1. wurtzite AlN (space group P63mc), Zn on Al's site next to a vacancy of Al, net spin 2 μB at charge 0 and 3 μB at charge -1: DD-r²SCAN (remark: the spin is unsure; may be a broken-symmetry spin state; other motions may carry the capture; the carrier changes its orbital on the way; such barriers missed their lab check, and real ones can be far lower) hole capture barrier from Marcus theory (initial charge state -1) 0.89 eV
2. hexagonal La2O3, Cr_La, total magnetic moment 3 μB for q = 0 and 4 μB for q = -1: r2SCAN (remark: the carrier changes its orbital on the way; one vibration describes it poorly; the host also self-traps holes; such barriers missed their lab check, and real ones can be far lower) hole capture barrier from Marcus theory (initial charge state -1) 0.14 eV
3. monoclinic HfO2, nearest-neighbor Ba_Hf–H_i pair, total magnetic moment 1 μB for q = -2 and 0 μB for q = -3: DD-r²SCAN (remark: one charge is never the lowest (negative U); the host also self-traps holes; such barriers missed their lab check, and real ones can be far lower) hole capture barrier from Marcus theory (initial charge state -3) 0.19 eV
4. GaAs, Mo_i, total magnetic moment 2 μB for q = +2 and 1 μB for q = +1: r2SCAN (remark: such barriers missed their lab check, and real ones can be far lower) Marcus barrier for electron capture in charge state +2 0.67 eV, hole capture barrier from Marcus theory (initial charge state +1) 0.00 eV
5. C (space group Fd-3m), S on C's site, net spin 1 μB at charge +1 and 0 μB at charge 0: r2SCAN (remark: other motions may carry the capture; the carrier changes its orbital on the way; such barriers missed their lab check, and real ones can be far lower) Marcus barrier for electron capture in charge state +1 0.21 eV
6. 4H-SiC (space group P63mc), vacancy of Si next to interstitial O, on the hexagonal site of Si, net spin 0 μB at charge 0 and 1 μB at charge -1: HISS (remark: the same atoms are lower as another defect; the spin is unsure; may be a broken-symmetry spin state; such barriers missed their lab check, and real ones can be far lower) hole capture barrier from Marcus theory (initial charge state -1) 1.40 eV
7. GaN, nearest-neighbor In_Ga–N_i pair, total magnetic moment 1 μB for q = +2 and 2 μB for q = +1: r2SCAN (remark: the pair isn't bound at some charges; one charge would lose its carrier to a band; from an extrapolated curve; such barriers missed their lab check, and real ones can be far lower) Marcus barrier for electron capture in charge state +2 1.07 eV, hole capture barrier from Marcus theory (initial charge state +1) 0.20 eV
8. diamond cubic Si (space group Fd-3m), Zn on Si's site next to interstitial Co, net spin 0 μB at charge +1 and 1 μB at charge 0: HISS (remark: may be a broken-symmetry spin state; the spin is unsure; such barriers missed their lab check, and real ones can be far lower) Marcus barrier for electron capture in charge state +1 2.01 eV, hole capture barrier from Marcus theory (initial charge state 0) 0.00 eV
9. bixbyite In2O3, Te_O, total magnetic moment 1 μB for q = +1 and 0 μB for q = 0: r2SCAN (remark: one charge is never the lowest (negative U); the host also self-traps holes; from an extrapolated curve; such barriers missed their lab check, and real ones can be far lower) hole capture barrier from Marcus theory (initial charge state 0) 0.13 eV
10. monoclinic Ga2O3, Au_Ga, Ga site in a shell of 6 O, mean radius 2.00 Å, charge states -1 and -2 with net moments of 1 μB and 0 μB respectively: HISS (remark: it has rearranged away from the named sites; one vibration describes it poorly; the host also self-traps holes; such barriers missed their lab check, and real ones can be far lower) hole capture barrier from Marcus theory (initial charge state -2) 0.78 eV
11. InGaZnO4 (space group P2/m), nearest-neighbor V_Ga–V_O pair, cation-ordered model, O sublattice site surrounded by 2 Ga + 2 Zn at 1.99 Å on average, spin moment 1 μB at charge +2 and 2 μB at charge +1, higher-energy local minimum at charge +2: DD-r²SCAN (remark: may be a broken-symmetry spin state; one charge is never the lowest (negative U); the carrier's state changes on the way, so the curve is extrapolated; such barriers missed their lab check, and real ones can be far lower) Marcus barrier for electron capture in charge state +2 0.82 eV
12. HfZrO4 (space group Pc), nearest-neighbor Si_Hf–V_O pair, O site, 2 Hf + 1 Zr neighbours at a mean 2.11 Å, net moment 0 μB at charge +2 and 1 μB at charge +1: HISS (remark: one charge is never the lowest (negative U); such barriers missed their lab check, and real ones can be far lower) Marcus barrier for electron capture in charge state +2 0.02 eV
13. boron nitride (space group F-43m, #216), boron-site zinc, total spin moment of 2 μB in the +1 charge state and 1 μB in the 0 charge state: DD-r²SCAN (remark: such barriers missed their lab check, and real ones can be far lower) hole capture barrier from Marcus theory (initial charge state 0) 0.00 eV
14. beta-Si3N4, nearest-neighbor V_Si–H_i pair, M_tot = 0 μ_B at q = +1, M_tot = 1 μ_B at q = 0, metastable state at q = 0: HSE06 (remark: the same atoms are lower as another defect; other motions may carry the capture; such barriers missed their lab check, and real ones can be far lower) Marcus barrier for electron capture in charge state +1 1.39 eV
15. α-quartz SiO2, nearest-neighbor P_Si–O_i pair, M_tot = 0 μ_B at q = +1, M_tot = 1 μ_B at q = 0, metastable state at q = 0: DD-r²SCAN (remark: a lower electronic state was found; one vibration describes it poorly; such barriers missed their lab check, and real ones can be far lower) Marcus barrier for electron capture in charge state +1 0.07 eV, classical hole capture barrier at charge 0 from the configuration coordinate diagram 0.02 eV, hole capture barrier from Marcus theory (initial charge state 0) 0.04 eV
16. alpha-Al2O3, W_i, M_tot = 1 μ_B at q = +3, M_tot = 2 μ_B at q = +2, metastable state at q = +3: HISS (remark: one charge is never the lowest (negative U); the same atoms are lower as another defect; such barriers missed their lab check, and real ones can be far lower) hole capture barrier from Marcus theory (initial charge state +2) 1.42 eV
17. tetragonal rutile SnO2, Co_Sn, M_tot = 1 μ_B at q = 0, M_tot = 2 μ_B at q = -1, metastable state at q = -1: HSE06 (remark: a lower electronic state was found; such barriers missed their lab check, and real ones can be far lower) Marcus barrier for electron capture in charge state 0 0.05 eV, classical hole capture barrier at charge -1 from the configuration coordinate diagram 0.17 eV, hole capture barrier from Marcus theory (initial charge state -1) 0.11 eV
18. monoclinic ZrO2 (space group P21/c), Mn on Zr's site, net spin 4 μB at charge -1 and 5 μB at charge -2: r2SCAN (remark: such barriers missed their lab check, and real ones can be far lower) Marcus barrier for electron capture in charge state -1 0.04 eV
19. diamond-cubic Ge (space group Fd-3m), P on Ge's site next to P on Ge's site, net spin 1 μB at charge +1 and 0 μB at charge 0: DD-r²SCAN (remark: the pair isn't bound at some charges; such barriers missed their lab check, and real ones can be far lower) Marcus barrier for electron capture in charge state +1 0.08 eV, classical hole capture barrier at charge 0 from the configuration coordinate diagram 0.06 eV, hole capture barrier from Marcus theory (initial charge state 0) 0.06 eV